First-principles data

At the GGA-PBEsol level, the (010) surface plane of Sn2Si2Ge3C (Cm) (3.9-Å-thick slab) shows an E_vac − EF of 4.53 eV.